Calculated properties

crystal  system  functional  unit-cell parameter a [Å]  unit-cell edge length c [Å]  mean dopant–neighbour distance over the 6 closest atoms [Å]  volume change per atom [%]
zirconium sulfocarbide MAX phase  P atom occupying a S lattice site (P(S)), 1 of 8 replaced  DFT-r2SCAN  3.432  12.19  2.672  0.200